{"compound": "Al5 As4 Ga1 P2", "space_group": "Cm", "method": "GGA-PBE", "lattice parameter along the a axis [Å]": 6.927, "unit cell dimension b [Å]": 12.00, "cell length c [Å]": 6.929, "ρ_calc [g/cc]": 3.463, "mean nearest-neighbour distance [Å]": 2.426, "angle β between the conventional lattice vectors a and c [degrees]": 109.5}